Computed values

crystal & case & theory & remark & gallium-71 quadrupolar coupling C_Q [MHz] & η$_{Q}$ \\
\hline
melt-quenched amorphous InGaZnO$_{4}$ (quench rate 3 K/ps) & Ga atom (bonded to 4 O at 1.83 to 1.86 Å) (the higher in coupling of 2 such), defect-free, quenched sample 7 & r2SCAN & such values missed their lab check; a learned potential made the glass & 12.8 & 0.34 \\